Computed values

| Compound | Symmetry | Functional | Calculated electronic band gap [eV] |
|---|---|---|---|
| InTaO4 | Cmmm | DD-r²SCANH with spin-orbit coupling | 4.97 |
| BiGa24Al7N32 | P1 | r²SCANh | 2.04 |